{"compound": "B2 CoAl", "system": "+3.6% shear deformation between [110] and [001]", "method": "HISS", "calculated band gap [eV]": 0.0, "experiment": "unstrained CoAl (Pm-3m): band gap 0 eV (metallic, no gap)"}
{"compound": "ordered Ba0.5Sr0.5Ca2LaNi", "space_group": "I4/mmm", "method": "AM05", "calculated band gap [eV]": 0.0}
{"compound": "Na2Be2PAs", "space_group": "P-6m2", "method": "LDA", "calculated band gap [eV]": 1.1}
{"compound": "SiO2", "space_group": "Ibam", "system": "-3.6% uniaxial strain parallel to [100]", "method": "r²SCAN", "calculated band gap [eV]": 6.5, "experiment": "unstrained SiO2 (quartz, P3121): band gap 9.0 eV (approximate)"}
{"compound": "CaSc2Ni3", "space_group": "P4/mmm", "method": "vdW-DF", "calculated band gap [eV]": 0.0}
{"compound": "Sb2O5", "space_group": "Fdd2", "system": "+1% biaxial strain in the (001) plane", "method": "LDA", "calculated band gap [eV]": 1.1, "experiment": "Sb2O5 (phase not stated): band gap 3.0 eV (anodic passive film on the metal)"}
{"compound": "CdHg4S3Te2", "space_group": "R3m", "method": "LDA", "calculated band gap [eV]": 0.0}
{"compound": "SrCuPtSn2", "space_group": "I-4m2", "method": "PBEsol", "calculated band gap [eV]": 0.0}